According to a mean-field microkinetic model on optB88-vdW//rev-vdW-DF2 (worse than guessing on published processes), thermal ALD of MoSi2 on Si-terminated tetragonal MoSi2(112) from Mo((CH3)3CN)2(N(CH3)2)2, then SiCl4, then H2 (doses: 10 Pa for 2 s then 100 Pa for 10 s then 100 Pa for 10 s, with 5 s purges) (remark: this model missed its lab check; growth from the precursor alone may be false; the model has no sink for the precursor's carbon, so any that stays limits growth; saturation is unsure, as dense layers rebuild the surface; no growth of MoSi2, with solid Si3N4 favoured; that may be false, as this functional puts deposition too far uphill; not yet steady) has a net growth per cycle of molybdenum at a deposition temperature of 300 °C of 0.0091 atoms/nm², a net growth per cycle of silicon at a deposition temperature of 300 °C of 0.00 atoms/nm², a net growth per cycle of molybdenum at a deposition temperature of 400 °C of 0.0052 atoms/nm² and a net growth per cycle of silicon at a deposition temperature of 400 °C of 0.044 atoms/nm².

According to a mean-field microkinetic model on RPBE//rev-vdW-DF2 (worse than guessing on published processes), thermally activated (plasma-free) ALD of Mo$_{3}$Si on Mo$_{3}$Si(110) with Si termination, exposures in the order MoO$_{2}$Br$_{2}$, SiHCl$_{3}$, H$_{2}$ (doses: 10 Pa for 2 s then 100 Pa for 10 s then 100 Pa for 10 s, with 5 s purges) (remark: this model missed its lab check; some by-products' volatility is assumed; saturation is unsure, as dense layers rebuild the surface; no growth of Mo3Si, with solid SiO2 favoured; that may be false, as this functional puts deposition too far uphill; not yet steady) has a net growth per cycle of molybdenum at a deposition temperature of 100 °C of 0.00 atoms/nm², a net growth per cycle of silicon at a deposition temperature of 100 °C of 0.00 atoms/nm², a net growth per cycle of molybdenum at a deposition temperature of 200 °C of 0.023 atoms/nm² and a net growth per cycle of silicon at a deposition temperature of 200 °C of 0.015 atoms/nm².

According to a mean-field microkinetic model on optB88-vdW//rev-vdW-DF2 (worse than guessing on published processes), thermal ALD of Mo on Mo(110) from MoO2I2, then SiH4 (doses: 10 Pa for 2 s then 100 Pa for 10 s, with 5 s purges) (remark: this model missed its lab check; saturation is unsure, as dense layers rebuild the surface; no growth of Mo, with solid Si favoured; that may be false, as this functional puts deposition too far uphill; not yet steady) has a net growth per cycle of molybdenum at a deposition temperature of 100 °C of 0.0093 atoms/nm².